Simulation summary

When the reaction O2* → 2 O* on Ru(10-15) precovered with 8.9 O per nm² (1.35 nm² cell) is calculated with harmonic transition-state theory on r2SCAN+rVV10//rev-vdW-DF2 (remark: the same calculation in rev-vdW-DF2 missed its lab check on clean surfaces' barriers; the layer rearranges into a higher form than its reference, and a lower one may exist; the search may have missed a lower arrangement of the layer), the base-10 logarithm of the per-site reverse rate constant in s⁻¹ at 300 °C and unit coverages is -10.6.
When the reaction CH3CHCH2* → CH2CHCH2* + H* on Si-terminated IrSi(011) (axes b < a < c) precovered with 15.3 Si per nm² (slab area 1.57 × 10⁻¹⁴ cm² per cell) is calculated with harmonic transition-state theory on RPBE//rev-vdW-DF2 (remark: the surface itself rearranges; an adsorbed state may be short-lived; the barrier may be too high, as the path starts above the reactants' lowest state; the layer is metastable), the base-10 logarithm of the per-site reverse rate constant in s⁻¹ at 300 °C and unit coverages is 2.4.
When the dissociation of adsorbed SiH2I2 into adsorbed SiH2I and I on PF3-precovered Ni/Si-terminated NiSi(111) (2.6 PF3/nm²) (slab area 1.16 × 10⁻¹⁴ cm² per cell) is calculated with harmonic transition-state theory on RPBE//rev-vdW-DF2 (remark: the layer rearranges into a higher form than its reference, and a lower one may exist), the base-10 logarithm of the per-site reverse rate constant in s⁻¹ at 300 °C and unit coverages is -1.4.
When the reaction SiH2I2* → SiHI2* + H* on Si-terminated MnP-type RhSi(011) (axes b < a < c) precovered with 4.4 CH2CHCH2 per nm² (slab area 1.58 × 10⁻¹⁴ cm² per cell) is calculated with harmonic transition-state theory on optB88-vdW//rev-vdW-DF2 (remark: the same calculation in rev-vdW-DF2 missed its lab check on clean surfaces' barriers; the layer rearranges into a higher form than its reference, and a lower one may exist; the barrier may be too low, as DFT didn't follow the whole path), the base-10 logarithm of the per-site reverse rate constant in s⁻¹ at 300 °C and unit coverages is -2.2.
We ran harmonic transition-state theory on RPBE//rev-vdW-DF2 on the reaction SiH3N(CH3)2* → N(CH3)2* + SiH3* on Si-terminated NbSi2(10-12) precovered with 13.7 Si per nm² (1.53 nm² cell) (remark: the surface itself rearranges; the layer rearranges into a higher form than its reference, and a lower one may exist; the layer has a lower arrangement that the search missed) and found that its base-10 logarithm of the per-site reverse rate constant in s⁻¹ at 300 °C and unit coverages is -1.8.
When the elementary step CH3CH(CH2)CH3* → CH3C(CH2)CH3* + H* on the Al-terminated (001) surface of θ-phase CuAl2 at a preadsorbed N coverage of 8.2 nm⁻² (slab area 1.46 × 10⁻¹⁴ cm² per cell) is calculated with harmonic transition-state theory on r2SCAN+rVV10//rev-vdW-DF2 (remark: the same calculation in rev-vdW-DF2 missed its lab check on clean surfaces' barriers; the surface itself rearranges; the layer rearranges into a higher form than its reference, and a lower one may exist; the layer rearranges into a lower form than its reference; the layer has a lower arrangement that the search missed; the search may have missed a lower arrangement of the layer; may include a further rebuilding of the surface), the base-10 logarithm of the per-site reverse rate constant in s⁻¹ at 300 °C and unit coverages is 4.3.
We ran harmonic transition-state theory on optB88-vdW//rev-vdW-DF2 on the reaction Mo((CH3)3CN)2Cl* + Al(CH3)3Cl* → Mo((CH3)3CN)2(CH3)Cl* + Al(CH3)2Cl* on Mo(110) (remark: the same calculation in rev-vdW-DF2 missed its lab check on barriers; a ligand is bound by another atom than usual; the path may rise further; only an estimate, as no saddle converged; further bonds break past the saddle) and found that its base-10 logarithm of the per-site reverse rate constant in s⁻¹ at 300 °C and unit coverages is 1.8.
When SiH3CH3* → CH3* + SiH3* on tetragonal MoSi2(112) (Si-terminated) with 16.9 F/nm² preadsorbed (slab area 1.24 × 10⁻¹⁴ cm² per cell) is calculated with harmonic transition-state theory on rev-vdW-DF2 (remark: this method missed its lab check on clean surfaces' barriers; the surface itself rearranges; the layer rearranges into a higher form than its reference, and a lower one may exist; the layer has a lower arrangement that the search missed; may include a further rebuilding of the surface), the base-10 logarithm of the per-site reverse rate constant in s⁻¹ at 300 °C and unit coverages is -8.6.
When adsorbed H2O + adsorbed I → adsorbed HI + adsorbed OH on Al-terminated NiAl(100) is calculated with harmonic transition-state theory on r2SCAN+rVV10//rev-vdW-DF2 (remark: the same calculation in rev-vdW-DF2 missed its lab check on barriers; no saddle was found on the path), the base-10 logarithm of the per-site reverse rate constant in s⁻¹ at 300 °C and unit coverages is 13.0.
We ran harmonic transition-state theory on optB88-vdW//rev-vdW-DF2 on *CH3C(CH3)CH3 → *CH3C(CH2)CH3 + *H on the Al/Ru-terminated RuAl(110) facet (remark: the same calculation in rev-vdW-DF2 missed its lab check on barriers) and found that its base-10 logarithm of the per-site reverse rate constant in s⁻¹ at 300 °C and unit coverages is 5.6.
We ran harmonic transition-state theory on rev-vdW-DF2 on CoH(PF3)4(ad) → Co(PF3)4(ad) + H(ad) on Co/Si-terminated CoSi(100) precovered with 5.1 × 10¹⁴ P atoms/cm² (slab area 1.56 × 10⁻¹⁴ cm² per cell) (remark: this method missed its lab check on clean surfaces' barriers; the surface itself rearranges) and found that its base-10 logarithm of the per-site reverse rate constant in s⁻¹ at 300 °C and unit coverages is 9.5.
When the reaction SiH2Cl2* → SiHCl2* + H* on Si-terminated PtSi(011) (axes b < a < c) precovered with 17.7 Pt per nm² (1.58 nm² cell) is calculated with harmonic transition-state theory on r2SCAN+rVV10//rev-vdW-DF2 (remark: the same calculation in rev-vdW-DF2 missed its lab check on clean surfaces' barriers; an adsorbed state may be short-lived), the base-10 logarithm of the per-site reverse rate constant in s⁻¹ at 300 °C and unit coverages is 0.8.
We ran harmonic transition-state theory on r2SCAN+rVV10//rev-vdW-DF2 on AlH(CH3)2* ⟶ AlH(CH3)* + CH3* on Al/Co-terminated CoAl(110) with an Cl areal density of 6.6 atoms per nm² (slab area 0.91 × 10⁻¹⁴ cm² per cell) (remark: the same calculation in rev-vdW-DF2 missed its lab check on clean surfaces' barriers; a bond is so stretched that an adsorbate may be little more than its pieces; an adsorbed state may be short-lived; the barrier may be too high, as the path starts above the reactants' lowest state; the slab's lower magnetic state isn't used; further bonds break past the saddle) and found that its base-10 logarithm of the per-site reverse rate constant in s⁻¹ at 300 °C and unit coverages is 6.8.
When the reaction Zr(C2H5)CpCl2* → ZrCpCl2* + C2H5* on Al-terminated D023-ZrAl3(110) is calculated with harmonic transition-state theory on rev-vdW-DF2 (remark: this method missed its lab check on barriers), the base-10 logarithm of the per-site reverse rate constant in s⁻¹ at 300 °C and unit coverages is 6.7.
When the reaction Ta((CH3)3CN)* → Ta* + (CH3)3CN* on Al-terminated Al3Ta(110) precovered with 17.2 Al per nm² (slab area 1.4 × 10⁻¹⁴ cm² per cell) is calculated with harmonic transition-state theory on RPBE//rev-vdW-DF2 (remark: the surface itself rearranges; an adsorbed state may be short-lived; the barrier may be far too high, as the path may not begin at the reactant's lowest pose; a lower path, on which other bonds change too, may exist; only an estimate, as no saddle converged), the base-10 logarithm of the per-site reverse rate constant in s⁻¹ at 300 °C and unit coverages is -1.7.
When the step in which adsorbed MoCl4 and adsorbed SiCl3 react to give adsorbed MoCl3 and adsorbed SiCl4 on Si-terminated Mo5Si3(110) is calculated with harmonic transition-state theory on optB88-vdW//rev-vdW-DF2 (remark: the same calculation in rev-vdW-DF2 missed its lab check on barriers; close to its periodic image, so may depend on the cell's size; the barrier may be far too high, as the path may not begin at the reactant's lowest pose; the path's real top is probably higher; only an estimate, as no saddle converged), the base-10 logarithm of the per-site reverse rate constant in s⁻¹ at 300 °C and unit coverages is -3.2.
We ran harmonic transition-state theory on rev-vdW-DF2 on H transfer to the surface, BH2OC(CF3)(CHC(CF3)(O))* → BHOC(CF3)(CHC(CF3)(O))* + H*, on Ir(211) (remark: this method missed its lab check on barriers; the barrier may be far too high, as the path may not begin at the reactant's lowest pose) and found that its base-10 logarithm of the per-site reverse rate constant in s⁻¹ at 300 °C and unit coverages is 4.2.
We ran harmonic transition-state theory on rev-vdW-DF2 on the reaction Ni(EtCp)2* → Ni(cyclo[C(CHCH3)CHCHCHCH])(EtCp)* + H* on Ni-terminated δ-Ni2Si(100) (axes b < a < c) (remark: this method missed its lab check on barriers; an adsorbate's ring lies on the surface, and has nearly left its metal) and found that its base-10 logarithm of the per-site reverse rate constant in s⁻¹ at 300 °C and unit coverages is -13.1.
We ran harmonic transition-state theory on optB88-vdW//rev-vdW-DF2 on bond scission in SiFI3* yielding SiFI2* + I* on Si-terminated HfSi(210) (axes chosen so that b < c < a) (remark: the same calculation in rev-vdW-DF2 missed its lab check on barriers; it probably has a faster way to split; no saddle, as the path falls straight to the products) and found that its base-10 logarithm of the per-site reverse rate constant in s⁻¹ at 300 °C and unit coverages is 5.1 and its common logarithm of the reaction probability per molecule striking the surface from the gas at 300 °C is 0.0.
When the reaction Rh(MeCp)* → Rh* + (MeCp)* on Rh(100) is calculated with harmonic transition-state theory on optB88-vdW//rev-vdW-DF2 (remark: the same calculation in rev-vdW-DF2 missed its lab check on barriers), the base-10 logarithm of the per-site reverse rate constant in s⁻¹ at 300 °C and unit coverages is 9.3.
We ran harmonic transition-state theory on optB88-vdW//rev-vdW-DF2 on the reaction TaH(NH2)Cp2* → TaHCp2(NH)* + H* on N-terminated ε-TaN(10-11) (remark: the same calculation in rev-vdW-DF2 missed its lab check on barriers) and found that its base-10 logarithm of the per-site reverse rate constant in s⁻¹ at 300 °C and unit coverages is -3.3.
We ran harmonic transition-state theory on r2SCAN+rVV10//rev-vdW-DF2 on the reaction TiCpCl3* + SiCl3* → TiCpCl2* + SiCl4* on Si/Ti-terminated Ti5Si3(0001) (remark: the same calculation in rev-vdW-DF2 missed its lab check on barriers; run without spin, with rev-vdW-DF2's change with spin added; the program warned about an electronic state; an adsorbate's ring lies on the surface, and has nearly left its metal; close to its periodic image, so may depend on the cell's size; only an estimate, as no saddle converged) and found that its base-10 logarithm of the per-site reverse rate constant in s⁻¹ at 300 °C and unit coverages is -5.2.
When the reaction SiH3Cl* → SiH2Cl* + H* on Si-terminated tetragonal WSi2(112) precovered with 18.5 W per nm² (1.24 nm² cell) is calculated with harmonic transition-state theory on rev-vdW-DF2 (remark: this method missed its lab check on clean surfaces' barriers; an adsorbed state may be short-lived; the surface itself rearranges; the layer rearranges into a higher form than its reference, and a lower one may exist; the layer is metastable; only an estimate, as no saddle converged; may be too fast, as any rise to the separated fragments isn't counted; a reactant or product has no intact minimum), the base-10 logarithm of the per-site reverse rate constant in s⁻¹ at 300 °C and unit coverages is 1.1.
We ran harmonic transition-state theory on RPBE//rev-vdW-DF2 on the conversion of adsorbed W(C2H5)Br4 and adsorbed hydrogen into adsorbed WBr4 and adsorbed C2H6 on W(110) (remark: only an estimate, as no saddle converged; a reactant or product has no intact minimum) and found that its base-10 logarithm of the per-site reverse rate constant in s⁻¹ at 300 °C and unit coverages is -3.1.